DFT results

Formula  Case  Method  Remark  Result
isolated neutral K–Sr atom pair  lowest-energy electronic solution found, head-on encounter, energy as E_CM  scalar-relativistic LDA  not checked against measurements  minimum internuclear distance at a collision energy of 1 eV 2.823 Å; minimum internuclear distance at a collision energy of 3 eV 2.247 Å; minimum internuclear distance at a collision energy of 10 eV 1.790 Å; minimum internuclear distance at a collision energy of 30 eV 1.441 Å; minimum internuclear distance at a collision energy of 100 eV 1.089 Å; minimum internuclear distance at a collision energy of 300 eV 0.812 Å
AlF3 adsorbed on hydroxylated α-Al2O3(0001), with 15.3 bridging OH per nm²  coverage 0.73 per nm², intact  r2SCAN+rVV10  -  surface deformation energy 0.58 eV; adsorbate distortion energy 0.70 eV; interaction energy of the deformed adsorbate and surface -4.16 eV; ΔE_c,nl on adsorption (nonlocal dispersion term) -0.24 eV; ZPE change on adsorption 0.04 eV; highest harmonic vibrational frequency of the adsorbate 837 cm⁻¹